Computed values

titanium disilicide in Fddd, carbon trapped by the titanium vacancy by r2SCAN+rVV10 on rescaled r2SCAN geometries (remark: not checked against measurements) -> log10 of the vacancy concentration per host atom required to trap 50% of the C at 100 °C -8.9, log10 of the vacancy concentration per host atom required to trap 50% of the C at 400 °C -5.2, log10 of the vacancy concentration per host atom required to trap 50% of the C at 800 °C -3.5